ordered Y2Mg0.5Zn2.5 (space group P4/mmm, No. 123); r²SCAN; shortest Mg–Zn bond length 2.90 Å; shortest Y–Zn bond length 3.06 Å
SnAlZr4C2 (space group P-6m2, No. 187); r²SCAN; reflectance (λ = 450 nm) 45 %; reflectance (λ = 550 nm) 45 %; reflectance (λ = 633 nm) 46 %; reflectance (λ = 650 nm) 47 %
ZnRh8 (space group I4/mmm, No. 139); r²SCAN; plasma frequency 4.81 eV; √⟨v_F²⟩ 3.15 ×10⁵ m/s; interconnect figure of merit ρλ 7.52 ×10⁻¹⁶ Ω m²; minimum plasma energy ħω_p 4.73 eV; highest plasma frequency ωp in any direction 4.97 eV; product of bulk resistivity and mean free path (ρ0λ) along the optimal axis 6.91 ×10⁻¹⁶ Ω m²
TaRhGa2 (space group P4/mmm); r²SCAN; unscreened plasma energy of the conduction electrons 5.04 eV; energy of the lowest-lying plasmon 19.05 eV; quasi-static Q_LSPR (−ε1/ε2) at 633 nm 0.07; total solar absorptance of an opaque surface 41 %; T_lum (film thickness 10 nm) 22 %; bandwidth of hyperbolic dispersion 0.00 eV
ZnIrY2 (space group P21/m, No. 11); r²SCAN; shortest Ir–Zn bond length 2.67 Å; shortest Y–Ir bond length 2.93 Å; shortest Y–Zn bond length 2.94 Å
TaCe6O12 (space group R-3, No. 148); r²SCAN+U; cell volume per atom 15.3 A^3/atom
Ir3Ni13 (space group Amm2, No. 38); r²SCAN; magnetic moment per atom 0.76 μ_B/atom
MgPt(BO3)2 (space group R-3); r²SCAN; single-crystal elastic constant C15 10.6 GPa